orthorhombic ordered Cd₀.₅Hg₀.₅SnSe [No. 49], 1/1 SL | r2SCAN | formation energy -0.2 eV per atom
cubic Fe₄HfZn [No. 216] | PBEsol | formation energy -0.2 eV per atom